When a hydroxyl's H at interstitial H (charge +1) in amorphous multicomponent oxide with In, Ga and Zn cations in a mole ratio of 2:1:1 is calculated with LAK on r2SCAN geometries (remark: such values missed their lab check, which had only other elements; a learned potential made the glass; some sites aren't minima in HSE06; some sites include a lasting rearrangement of the glass), the mean abs(C_Q) for ²H over 27 sites is 0.226 MHz, the magnitude of the ²H NQCC C_Q, lowest of 27 sites is 0.137 MHz, the ²H C_Q magnitude (max. of 27 sites) is 0.300 MHz, the site-to-site variation in the absolute ²H quadrupole coupling constant C_Q (1σ, 27 sites) is 0.052 MHz, the average absolute value of C_Q(²H) across the 6 O–H sites whose O has 2 In and 1 Zn bonded neighbors is 0.231 MHz and the size of the quadrupole coupling C_Q of ²H (mean over the 7 sites where its O is bonded to 3 In) is 0.259 MHz.
We ran r2SCAN+rVV10 on the reaction Ti-O + H2 → Ti-H + H-O of one molecule with one Ti-O bond in non-crystalline TiO2 (single 1.87 Å bond picked for low TS energy, attacked Ti 5-fold coordinated by O, leaving O 3-fold coordinated by Ti with its other bonds at 101° and 124° to this one) (remark: not checked against measurements; a learned potential made the glass; other bonds change too; the search is unsure in glasses with a metal) and found that its energy of the pre-reaction complex relative to the gas-phase molecule and the bare glass is 0.69 eV.
We ran scalar-relativistic PBE0 on a neutral B atom interacting with a neutral Ta atom in vacuum (lowest state found, impact parameter b = 0, vs. E_cm) (remark: not checked against measurements; lacks spin-orbit coupling, which matters here) and found that its turning-point distance for a collision energy of 1 eV is 1.471 Å, its turning-point distance for a collision energy of 3 eV is 1.396 Å, its turning-point distance for a collision energy of 10 eV is 1.246 Å, its turning-point distance for a collision energy of 30 eV is 1.049 Å, its turning-point distance for a collision energy of 100 eV is 0.817 Å and its turning-point distance for a collision energy of 300 eV is 0.611 Å.
When Ti8C5 in R-3m is calculated with rev-vdW-DF2, the cell volume per atom is 12 A^3/atom.
We ran r2SCAN on HSE06 geometries on Mg on the Si site paired with F on the O site in alpha-quartz SiO2 in P3_221, no. 154 (charge 0, spin 1/2, about C1 symmetry, nucleus: Mg with 3 O at 1.82 to 1.99 Å and 1 F at 1.95 Å, part of the defect, 1.99 Å from the atom with the most spin) (remark: HSE06, which gave the structure, may spread the hole too far; the isotropic part lacks core polarization) and found that its isotropic part of the ²⁵Mg hyperfine tensor is 3.70 MHz and its magnesium-25 anisotropic HFCC b defined by A∥ = a_iso + 2b is -0.18 MHz.
We ran optB88-vdW//rev-vdW-DF2 on the elementary step SiH4(ads) + F(ads) → SiH3(ads) + HF(ads) on C54-TiSi2(111) with Si termination (remark: the same calculation in rev-vdW-DF2 missed its lab check; a pose with a barely broken bond is lower; the barrier may be far too high, as the path may not begin at the reactant's lowest pose) and found that its barrier height from the separately adsorbed reactants is 1.56 eV.
When Re on the Ga site in InGaZnO4 in P2/m, no. 10 (cation-ordered cell, minimum-energy defect configuration for every charge state) is calculated with DD-r2SCAN (remark: not checked against measurements), the relaxation volume in charge state +2 with the Fermi level at the valence band maximum is 10.7 Å³ and the trace of the relaxation volume tensor for q = +2, E_F at the CBM is 18.1 Å³.
When interstitial Pd in amorphous Ti37Al27C36 (relaxed from the largest voids, site-averaged) is calculated with DFT-r2SCAN (remark: a learned potential made the glass), the local magnetic moment of Pd at the transition state of the lowest-barrier jump is 0.0 μ_B and the d_min(Pd–X), X = any atom, at the lowest-energy-barrier saddle point is 2.33 Å.